First-principles data

According to PBEsol, bcc Mo Σ3 (111)[1-10] symmetric tilt grain boundary containing Mn solute (solute coverage of one atom per 0.69 nm²) (remark: the same calculation in r2SCAN missed its lab check) has a segregation energy from a substitutional site in bulk Mo (negative if bound) (most stable site) of -1.13 eV.